When Ru3NiAl4 (space group Pmmm) is calculated with HSE06, the N(E) within ~0.4 eV of EF is 0.272 states/eV per atom.